Q: What does r2SCAN+rVV10 give for non-crystalline Ge27As23Se31S19 (at.%) (remark: a learned potential made the glass; this method failed its lab check; its conductivities tend to be low)?
A: The Allen-Feldman thermal conductivity at 300 K is 0.166 W/(m K) and the thermal diffusivity at 300 K is 0.120 mm²/s.

Q: What does r2SCAN+rVV10 give for non-crystalline Ge30Sb21Se26S23 (at.%) (remark: a learned potential made the glass; this method failed its lab check; its conductivities tend to be low)?
A: The Allen-Feldman thermal conductivity at 300 K is 0.177 W/(m K) and the thermal diffusivity at 300 K is 0.125 mm²/s.

Task: estimate the r2SCAN+rVV10 result for amorphous Zn77Sn23 oxide (remark: a learned potential made the glass; this method failed its lab check; its conductivities tend to be low).
Answer: Allen-Feldman thermal conductivity at 300 K 0.790 W/(m K) and thermal diffusivity at 300 K 0.296 mm²/s

Task: estimate the r2SCAN+rVV10 result for non-crystalline SnO2-ZnO (molar ratio 62:38) (remark: a learned potential made the glass; this method failed its lab check; its conductivities tend to be low).
Answer: Allen-Feldman thermal conductivity at 300 K 0.797 W/(m K) and thermal diffusivity at 300 K 0.313 mm²/s